Simulation summary

When CdTe (P42/mnm) (+3.38% shear strain between [001] and [110]) is calculated with DFT (r2SCAN), the theoretical band gap is 1.24 eV. Experiment gives unstrained CdTe (F-43m) a band gap of 1.56 eV (0 K). When Heusler VNi₂Al is calculated with MS2, the density of states within about 0.2 eV of the Fermi level is 0.764 states/eV per atom and the mean Fermi velocity is 2.785 10⁵ m/s.